{"formula": "alpha-quartz SiO2", "case": "interstitial Na, charge 0, spin 1/2, about C1 symmetry, nucleus: O with 2 Si at 1.60 to 1.72 Å and 1 Na at 2.18 Å, 1.72 Å from the atom with the most spin", "xc": "DD-PBE0 on HSE06 geometries", "remark": "this charge is never the stable one", "¹⁷O isotropic hyperfine coupling constant [MHz]": -28.5, "¹⁷O dipolar hyperfine coupling T (A∥ = a_iso + 2T) [MHz]": -2.57, "nuclear quadrupole coupling constant of ¹⁷O [MHz]": -5.89, "local spin population from Voronoi analysis [electrons]": 0.021}
{"formula": "a-InGaZnO4 (low density, 5.24 g/cc)", "case": "O atom (bonded to 1 In and 2 Ga; 3.21 Å from the defect) at interstitial H (charge -1; as H on metal; nearest metals Zn at 1.7 Å, Zn at 1.8 Å, Zn at 2.9 Å, In at 3.0 Å and Ga at 3.6 Å)", "xc": "r2SCAN", "remark": "not checked against measurements; a learned potential made the glass; usually not the lowest form at this charge; includes a lasting rearrangement of the glass; without the cell's charged background, about 0.2 eV higher per unit of positive charge; with the core hole its sign may differ", "ΔE_B(O 1s, initial state) with respect to the pristine-film O average [eV]": 0.59, "initial-state O 1s core-level shift (CLS) from the same atom's binding energy in the pristine structure [eV]": 0.06}